Calculated properties

[PBEsol+D3(BJ)] alpha-potassium borohydride (F-43m): computed electronic band gap = 5.98 eV
[GGA-PBE] CaLaCu4Ge4 (C2/m), (010) surface, 6.3 Å film: average nearest-neighbor distance ⟨dNN⟩ = 2.566 Å, separation of the film's two opposite outermost atomic planes = 4.659 Å, smallest interatomic separation = 2.409 Å
[GGA-PBEsol] MoRu3 (P63/mmc), neutral Ru-site vacancy, supercell of 24 atoms: density of states within about 0.4 eV of the Fermi energy = 1.004 states/eV per atom
[PBE+D3(BJ)] Zr2SeTe3 (P3m1), neutral Te-site vacancy (site 3 of 3), 24-atom host supercell, chemical potentials taken from the elemental phases: E_form = 3.14 eV